Computed values

When an O atom (bonded to 2 In and 1 Ga; 2.84 Å from the defect) at interstitial H (charge +1; as a hydroxyl; nearest metals Ga at 2.4 Å, Ga at 2.6 Å, Zn at 2.6 Å, Zn at 2.9 Å and Ga at 3.0 Å) in amorphous InGaZnO4 of low density (5.53 g/cm³) is calculated with HSE06 on r2SCAN geometries (remark: such values missed their lab check; a learned potential made the glass), the electric quadrupole coupling constant C_Q of the O-17 nucleus is 4.59 MHz.